Compound & Case & Functional & Remark & Vibrationless sublimation energy Δ$_{sub}$E at 0 K [kJ mol⁻¹] & Enthalpy of sublimation at 298 K, estimated as the static sublimation energy minus 2RT [kJ mol⁻¹] & Negative of the intermolecular lattice energy [kJ mol⁻¹] & Negative of the monomer deformation energy in the crystal (−E$_{def}$) [kJ mol⁻¹] \\
\hline
solid Ir(C10H16)(C5Me5) (C10H16 has SMILES CC1=C(C)C(C)C(C)=C1C) & molecular crystal, space group Pbca, 8 formula units per primitive cell, hypothetical packing copied from the Rh analogue & rev-vdW-DF2 & this method missed its lab check on differences between like compounds; this functional's sublimation energies depend on the pseudopotentials & 107.0 & 102.0 & 109.7 & -2.7 \\